Simulation summary

Formula, System, Functional, Remark, Reactant adsorption energy before reaction (negative means binding) [eV], Reaction energy ΔEr from the isolated reactants to the product [eV], "Reaction energy ΔE = E(product) − E(separated reactants), most favorable site found [eV]"
bare rutile-phase SnO2(110) slab, "ligand transfer O* + SO2Cl2 → O-SO2Cl* + Cl*, which hands Cl to a top Sn atom (originally bonded to 5 O), in-plane supercell area: 1.29 nm2", RPBE//r²SCAN+rVV10, not checked against measurements; sensitive to the slab's thickness, 0.10, -0.93, -1.23